Calculated properties

* Rb2AgSb in Cmcm: r2SCAN+rVV10 shifted to the HSE06 gap computed E_onset − Eg 0.51 eV, absorption threshold for vertical transitions at α = 10 μm⁻¹ 2.44 eV, absorption coefficient at 589 nm from direct transitions 0.50 per μm, η_max of an ideal 0.5 μm thick solar cell (direct transitions only) 16.5 %
* lithium plutonium tin sulfide (Li3Pu3SnS8) in #166: DFT (r2SCAN) g(EF) 0.22 per eV per atom
* Mg3PtIn intermetallic in #12: DFT (r2SCAN) platinum 5d density of states at the Fermi energy per eV per platinum atom 0.11, indium 5s density of states at the Fermi energy per eV per indium atom 0.047, indium 5p density of states at the Fermi energy per eV per indium atom 0.45
* OsK2O2Br4 in #139: r2SCAN+rVV10 ab-plane hole mass 1.4 m_e